Simulation summary

crystal  space group  case  functional  isolated-layer ionization energy IE (work function if metallic) [eV]  vacuum level difference across the freestanding monolayer [eV]  calculated bulk-to-monolayer band-gap widening [eV]  areal magnetization of an isolated monolayer [μB per nm²]  E_exf [meV/Å²]
Mo4P3Te2  R3m  -  r2SCAN+D4  3.95  0.00  0.00  0  21.9
YCI  C2/m  orbitals: C I Y  r2SCAN+D4  4.41  0.00  0.00  0  11.2